DFT results

Calculations on Cd substituting for Ga (next to 6 Ga and 6 Ti) in Ti3TaGa2N2 (P3m1) (1 in 8) with DFT (r2SCAN) yield a substitution energy E$_{sub}$ of 1.1 eV. Calculations on a Cr-for-Si substitution in Si$_2$CN$_4$ (Pc) (1 out of 8) with TASK yield a total magnetic moment per cell of 2.002 μ_B and a maximum spin magnetic moment on a single atom of 2.096 μ_B. With DFT-PBEsol, we obtain for Zr$_3$Te$_2$Se (R32) a Voigt–Reuss–Hill shear modulus of 66.58 GPa, a polycrystalline Young's modulus (Hill) of 166.6 GPa, a highest phonon frequency at q = 0 for the cell used in the calculation of 237.0 cm-1, a formation energy referenced to the P-6m2 phases of ZrTe and ZrSe of 43.23 meV per atom, a Poisson's ratio (Voigt–Reuss–Hill average) of 0.251 and a longitudinal acoustic velocity (polycrystalline average) of 5.128 km/s. Calculations on the (110) surface of Sc2RuCo (Fm-3m) (4.4 Å film) with HSE12s yield a magnetic moment per atom of 0.4 μB per atom. With hybrid DFT (HSE06), we obtain for HfTi$_2$Ga$_2$ (P4/mbm) an E$_{form}$ of -0.4 eV/atom. With DFT-PBEsol, we obtain for CsCuCdSe$_2$ (Cmme) an E$_{form}$ of -0.7 eV/atom. With hybrid DFT (HSE06), we obtain for Ti$_5$MoZn$_4$ (P4/mmm) a DOS within ~0.2 eV of E$_F$ of 0.493 states/eV per atom. Calculations on AgBSe$_2$ (I-42d) with MACE-MPA-0 (machine-learned potential) (remark: doubtful: the cell is unstable against strain in DFT) yield a single-crystal elastic constant C44 of 20.27 GPa, a Poisson's ratio (Voigt–Reuss–Hill average) of 0.382, a longitudinal acoustic velocity (polycrystalline average) of 4.044 km/s, an aggregate shear-wave velocity V$_S$ of 1.765 km/s and a Debye characteristic temperature from elastic data of 220.4 K.